Computed values

[DD-r2SCAN] sinoite (disilicon dinitride oxide), Al_Si–H_i complex, in its lowest form at each charge (remark: not checked against measurements): lowest principal elastic dipole moment at charge 0 (positive sign: defect expands the lattice) = 1.2 eV, median of the three elastic dipole tensor eigenvalues for the defect with charge 0 (positive when the crystal tends to expand) = 4.4 eV, largest principal value of the elastic dipole tensor in charge state 0 (positive for lattice expansion) = 6.4 eV
[r2SCAN+rVV10] amorphous Si3N4 substrate covered with NH2 at 4.3 per nm² and NH at 4.3 per nm², etch step (*N)3Si(NH2) + HF(g) + NH3(g) → (*N)3SiF + NH3(g) + NH3(g) (HF replacing NH2, with NH3 as the proton's relay), at the Si that starts bonded to N at 1.73, N at 1.73, N at 1.79 and N at 1.79 Å, whose 1.73 Å bond breaks, 1.16 nm² cell (remark: not checked against measurements; a proton is already shared or passed in the adsorbed state; one patch of a glass that a learned potential made; one site of one small amorphous model; the surface is metastable, as it has a lower form): total binding energy of the two coadsorbed reactants relative to the free molecules and surface (negative if bound) = -1.52 eV
[r2SCAN ΔSCF on r2SCAN+rVV10 geometries] NiSi(010) (clean surface, Pnma indexing, b = shortest axis), Ta atom (in C8H24N4Ta; bonded to 4 N, and to 2 Ni of the surface) of reacted Ta(NMe2)5 (split into C8H24N4Ta (on Ni and Si) and C2H6N (on Ni and Si)), coverage 0.44 per nm² (remark: its lab check passed, but had no case like this; the thin slab distorts; the surface is metastable, as it has a lower form; its calibration, in a metal, may not carry over; other products may be lower; less sure for a transition metal in a compound): Ta 4f7/2 core-level binding energy (CLBE, Fermi-level reference, aligned to one measured peak) = 24.29 eV
[hybrid DFT (HSE06)] baddeleyite-type hafnium dioxide, S_O–Cu_i complex, charge +2, spin 1/2, on the O site with 3 Hf at a mean 2.08 Å, about C1 symmetry, nucleus: O with 1 Cu at 1.91 Å and 3 Hf at 2.16 to 2.20 Å, 1.91 Å from the atom with the most spin: PAW-sphere p spin population of the atom = 0.091 electrons
[r2SCAN+rVV10] (2×1) Ge(100) with one hydrogen atom chemisorbed on each atom of the surface dimers, etch step (*Ge)GeF3 → *GeF + GeF2(g) (GeF2 leaving; once the site has reacted with 2 HF), 1.28 nm² cell (remark: its k-points omit Γ, so the gap may be too wide; may include the relief of strain in an etched pit): slab HOMO energy vs. vacuum after reaction, with any gas-phase product removed = -5.10 eV, E_LUMO of the reacted slab (E_vac = 0, any gas product removed) = -3.57 eV
[rev-vdW-DF2] SiH3N(CH3)2 adsorbed on a silicon-terminated C54 TiSi2(111) surface already carrying 1.7 C6H6 per square nanometer, 1.82 nm² cell (remark: this method missed its lab check on clean surfaces): energy of adsorption (negative = exothermic) = -1.05 eV
[rev-vdW-DF2] (101)-oriented alpha-cristobalite SiO2 with 4.9 Q3 Si-OH surface sites per nm², band of the Si-O stretch of OH bonded to Si (mixed with the bend of OH bonded to Si; motion of the slab's own bonds; the higher in wavenumber of 2 such; one mode per cell) at the reacting site before the step O-H* + Ir(MeCp)(chd) → O-Ir(chd)* + MeCpH (chd = 1,3-cyclohexadiene), 1.6 nm² cell (remark: such values missed their lab check in r2SCAN+rVV10): harmonic wavenumber = 941 cm-1
[a mean-field microkinetic model on rev-vdW-DF2 (worse than guessing on published processes)] thermal ALD, NiCp2/NH3/H2, Ni on Ni(111), doses: 10 Pa for 2 s then 100 Pa for 10 s then 100 Pa for 10 s, with 5 s purges (remark: this model missed its lab check; the model has no sink for the precursor's carbon, so any that stays limits growth; self-limited growth): net growth per cycle (GPC) of Ni at 300 °C = 1.7 atoms/nm², net growth per cycle (GPC) of Ni at 400 °C = 1.7 atoms/nm²
[DFT (r2SCAN)] amorphous Ga2O3, O atom (bonded to 3 Ga; 3.93 Å from the defect) at an O vacancy (charge 0; the missing O was bonded to 3 Ga; nearest metals Ga at 1.4 Å, Ga at 1.6 Å, Ga at 2.3 Å, Ga at 3.1 Å and Ga at 3.6 Å) (remark: such values missed their lab check; a learned potential made the glass): ¹⁷O NMR quadrupolar coupling parameter C_Q = 5.45 MHz, quadrupolar asymmetry parameter ηQ = 0.70
[hybrid DFT (HSE06)] rhombohedral bismuth triselenide, Cu_i center (remark: a lower state may be missing; this method missed its lab check): maximum stable charge state, q_max = 1 e, lowest value of q among the stable charge states = 0.00 e
[r2SCAN+rVV10] Si(100)-(2×1):H,NH2 (one of each per dimer, NH2 at the same end of every dimer in a row), gain peak (mostly the symmetric C-H stretch of CH3 bonded to N) in the infrared difference spectrum (after less before, reacting groups only, field normal to the surface, 20 cm-1 line width) of the step N-H* + Hf(NEtMe)4 → N-Hf(NEtMe)3* + HNEtMe, 1.2 nm² cell (remark: the product may have lower forms): harmonic wavenumber = 2923 cm-1
[hybrid DFT (HSE06)] V_Ga + H near the Al2O3/In0.5Ga0.5As(001) interface with As termination, 5.4 Å into the In0.5Ga0.5As from interface 1, the upper As-terminated (001) face of In0.5Ga0.5As against Al2O3 (remark: one site in one model; the defect moves or rebonds away from this site; includes a wider rearrangement of the stack; not checked against measurements): final-minus-initial energy of the passivation reaction, exchanging atoms with molecular H2, at EF = Ev + Eg/2 of In0.5Ga0.5As = 0.22 eV